the gas-phase ligand exchange RhCp(CO)2 + AlH3 → RhH(CO)2 + AlH2Cp was studied in ωB97M-V//ωB97X-D3(BJ) (remark: not checked against measurements), where its reaction enthalpy at 298 K equals 88.0 kJ/mol, its Gibbs energy of reaction at 100 °C and 1 bar equals 71.4 kJ/mol, its Gibbs energy of reaction at 200 °C and 1 bar equals 66.8 kJ/mol, its Gibbs energy of reaction at 300 °C and 1 bar equals 62.2 kJ/mol and its Gibbs energy of reaction at 400 °C and 1 bar equals 57.6 kJ/mol.

Within optB88-vdW//PBE0-D3(BJ), the gas-phase reaction AlH2I → AlHI + H (remark: not checked against measurements) is found to have a reaction enthalpy at 298 K of 333.0 kJ/mol.

gas-phase protolytic ligand exchange between WCl<sub>5</sub> and CH<sub>3</sub>CH(CH<sub>3</sub>)OH forming W(CH<sub>3</sub>CH(CH<sub>3</sub>)O)Cl<sub>4</sub> and HCl was studied in ωB97M-V//ωB97X-D3(BJ) (remark: this method missed its lab check on transition metals' reaction enthalpies; strong spin-orbit coupling is left out), where its reaction enthalpy at 298 K equals -60.8 kJ/mol, its Gibbs energy of reaction at 100 °C and 1 bar equals -52.7 kJ/mol, its Gibbs energy of reaction at 200 °C and 1 bar equals -49.8 kJ/mol, its Gibbs energy of reaction at 300 °C and 1 bar equals -47.0 kJ/mol and its Gibbs energy of reaction at 400 °C and 1 bar equals -44.2 kJ/mol.

Within ωB97M(2)//PBE0-D3(BJ), the gas-phase reaction Sc(Me-amd)Cp2 → ScCp2 + Me-amd (Me-amd: N,N'-dimethylacetamidinate) (remark: not checked against measurements) is found to have a reaction enthalpy at 298 K of 456.8 kJ/mol.

the gas-phase oxidative addition Ru(CH3)Cp(CO) + HCl → RuH(CH3)CpCl(CO) was studied in ωB97M-V//ωB97X-D3(BJ) (remark: this method missed its lab check on transition metals' reaction enthalpies; a species has a lower, rearranged form), where its reaction enthalpy at 298 K equals -92.8 kJ/mol, its Gibbs energy of reaction at 100 °C and 1 bar equals -32.5 kJ/mol, its Gibbs energy of reaction at 200 °C and 1 bar equals -16.3 kJ/mol, its Gibbs energy of reaction at 300 °C and 1 bar equals -0.2 kJ/mol and its Gibbs energy of reaction at 400 °C and 1 bar equals 15.9 kJ/mol.

the gas-phase reaction SiMe3(OMe) + H2O → SiMe2(OH)(OMe) + CH4 was studied in CCSD(T)//PBE0-D3(BJ), where its reaction enthalpy at 298 K equals -114.7 kJ/mol.

Within PBE0-D3(BJ), the gas-phase reaction SbH2(NHtBu) → SbH + tBuNH2 (remark: not checked against measurements) is found to have a reaction enthalpy at 298 K of 71.5 kJ/mol and a reaction entropy at 298 K and 1 bar of 144 J/(mol K).

Within r2SCAN-D4//PBE0-D3(BJ), the gas-phase reaction ZrF4 + H2S → ZrF3(SH) + HF (remark: not checked against measurements) is found to have a reaction enthalpy at 298 K of 93.3 kJ/mol.

the gas-phase reaction Al(CH3CH(CH2)CH3)2Cl → AlH(CH3CH(CH2)CH3)Cl + CH3C(CH2)CH3 was studied in ωB97M(2)//PBE0-D3(BJ) (remark: the same calculation in ωB97M-V missed its lab check), where its reaction enthalpy at 298 K equals 110.5 kJ/mol.

the gas-phase reaction La(OEt)3 + NH3 → La(NH2)(OEt)2 + EtOH was studied in ωB97M-V//PBE0-D3(BJ) (remark: not checked against measurements), where its reaction enthalpy at 298 K equals 86.4 kJ/mol, its Gibbs energy of reaction at 298 K and 1 bar equals 79 kJ/mol, its Gibbs energy of reaction at 500 K and 1 bar equals 71 kJ/mol and its Gibbs energy of reaction at 700 K and 1 bar equals 63 kJ/mol.

the gas-phase reaction Ge(OMe)2 → GeH(OMe) + HCHO was studied in ωB97M-V//PBE0-D3(BJ) (remark: not checked against measurements), where its reaction enthalpy at 298 K equals 191.2 kJ/mol, its Gibbs energy of reaction at 298 K and 1 bar equals 147 kJ/mol, its Gibbs energy of reaction at 500 K and 1 bar equals 116 kJ/mol and its Gibbs energy of reaction at 700 K and 1 bar equals 85 kJ/mol.

the gas-phase protolysis SiH2Cl2 + HI → SiH2ClI + HCl was studied in PW6B95-D3(BJ)//ωB97X-D3(BJ), where its reaction enthalpy at 298 K equals 15.8 kJ/mol.